First-principles data

Within rigid-ion Morse (force field), Ge2SnSiO8 in Pm (-0.5% biaxial strain in the (001) plane) is found to have a volume of 9.7 Å³ per atom. Mo3Ti3Ge5 in Cm, monoclinic was studied in DFT-PBE, where its formation energy per atom equals 0.03 eV/atom.